Compound; System; Functional; Remark; Result
clean Ge(100)-p(2×2) with buckled dimers; N atom (bonded to 2 C and Hf) of intact adsorbed HfCp(NMe2)3, θ = 0.78 nm⁻²; r2SCAN+rVV10; partly dissociated, with a bond stretched by over 18%; "shortest N–C bond length 1.45 Å; longest N–C bond 1.46 Å; r(N-Hf) 2.08 Å; vertical distance above the highest heavy atom of the adsorbate-free surface 3.3 Å"
amorphous InGaZnO4 with 6.9 OH per nm²; "N atom (in C4H12HfN2; bonded to 2 C and Hf, and to Ga of the surface) of the adsorbed product of the step O-H* + O-Hf(NMe2)3* → (O)2Hf(NMe2)2* + HNMe2 (earlier: Hf(NMe2)4 binds at O-H and loses NMe2 as HNMe2), coverage 0.86 per nm²"; r2SCAN+rVV10; "one small patch, and a learned potential made the glass; the surface is metastable, as it has a lower form; the product may have lower forms"; "shortest N–C bond length 1.47 Å; longest N–C bond 1.48 Å; r(N-Hf) 2.75 Å; N–Ga bond length to the surface 1.91 Å; vertical distance above the highest heavy atom of the adsorbate-free surface 0.1 Å"
clean Cu(111) surface; "N atom (bonded to 2 C and As; one of 2 alike) of intact adsorbed As(NMe2)3, θ = 1.14 nm⁻²"; r2SCAN+rVV10; -; "shortest N–C bond length 1.44 Å; longest N–C bond 1.45 Å; r(N-As) 1.83 Å; vertical distance above the highest heavy atom of the adsorbate-free surface 3.6 Å"
AlN(10-10), with one F on each top Al and one H on each top N; N atom (bonded to 2 C and Hf, and to Al of the surface) of intact adsorbed Hf(NMe2)4, coverage 1.08 per nm²; r2SCAN+rVV10; -; "shortest N–C bond length 1.47 Å; longest N–C bond 1.48 Å; r(N-Hf) 2.27 Å; N–Al bond length to the surface 2.16 Å; vertical distance above the highest heavy atom of the adsorbate-free surface 0.7 Å"
clean Co(0001) surface; "N atom (in C6H18N3Ti; bonded to 2 C and Ti, and to Co of the surface) of the adsorbed product of the step Ti(NMe2)4 → Ti(NMe2)3* + NMe2*, θ = 1.19 nm⁻²"; r2SCAN+rVV10; the product may have lower forms; "shortest N–C bond length 1.46 Å; longest N–C bond 1.47 Å; r(N-Ti) 2.03 Å; N–Co bond length to the surface 2.10 Å; vertical distance above the highest heavy atom of the adsorbate-free surface 2.4 Å"
hydroxylated monoclinic ZrO2(001) surface (7.5 bridging OH/nm²); "N atom (in C8H24N4Ta; bonded to 2 C and Ta, and to Zr of the surface; one of 2 alike) of the adsorbed product of the step O-H* + Ta(NMe2)5 → O-Ta(NMe2)4* + HNMe2, θ = 0.93 nm⁻²"; r2SCAN+rVV10; the product may have lower forms; "shortest N–C bond length 1.46 Å; longest N–C bond 1.47 Å; r(N-Ta) 2.15 Å; N–Zr bond length to the surface 2.66 Å; vertical distance above the highest heavy atom of the adsorbate-free surface 1.1 Å"
α-cristobalite SiO2(101) with 4.9 single silanols per nm²; "N atom (in C4H11GaN2; bonded to 2 C and Ga; accepting an H bond from O; one of 2 alike) of the adsorbed product of the step O-Ga(NMe2)2* + H → O-Ga(NMe2)(NMeCH2)* + H2 (earlier: Ga(NMe2)3 monomer binds at O-H and loses NMe2 as HNMe2), coverage 0.61 per nm²"; r2SCAN+rVV10; the product may have lower forms; "shortest N–C bond length 1.46 Å; longest N–C bond 1.47 Å; r(N-Ga) 1.87 Å; H···A distance as acceptor A in O–H···A 1.65 Å; vertical distance above the highest heavy atom of the adsorbate-free surface 1.5 Å"
clean Ru(0001) surface; "N atom (bonded to 2 C and Si; one of 2 alike) of intact adsorbed SiH2(NEt2)2, θ = 0.63 nm⁻²"; r2SCAN+rVV10; at best metastable, as a reacted form is lower; "shortest N–C bond length 1.44 Å; longest N–C bond 1.46 Å; r(N-Si) 1.72 Å; vertical distance above the highest heavy atom of the adsorbate-free surface 3.9 Å"